First-principles data

Calculations on PbHgS2 (P3m1) with DFT (PBEsol) yield a calculated smallest direct gap of 0.683 eV. Calculations on Hf5Sb4 (P63/mcm) with r2SCAN meta-GGA yield an elastic constant C33 of 221.8 GPa, an elastic constant C44 of 48.77 GPa, a Poisson's ratio (Hill average) of 0.317, a longitudinal speed of sound in a polycrystal of 3.957 km/s, a transverse speed of sound in a polycrystal of 2.049 km/s and an elastic Debye temperature of 245.1 K. With DFT-LDA, we obtain for Sc2CoGa (P4/mmm) a bulk modulus of 113 GPa. With mBEEF, we obtain for C30H12O4 (P-1) (remark: doubtful: it includes the strain energy of another functional's geometry) a formation energy of -0.19 eV per atom.